Compound  System  Theory  Remark  Clamped-ion permittivity ε_∞,a  bb component of the electronic dielectric tensor  ε^∞_cc
perovskite CaTiO3 supercell of 8 formula units with 2 Ca replaced by Nd and another 1 Ca removed  lowest-energy configuration found, zero stress, Pmm2, pseudocubic axes a ≤ b ≤ c  PBEsol on r2SCAN+rVV10 geometries  this method missed its lab check  5.98  6.22  5.81
Ruddlesden-Popper Sr4Ti3O10 with 2 Sr replaced by Ba per 2 formula units  lowest arrangement found, stress-free, space group Cm, the ideal Ruddlesden-Popper cell's axes a ≤ b  DFT-PBEsol  the same calculation in PBEsol on the r2SCAN+rVV10 structure missed its lab check  5.81  5.81  5.57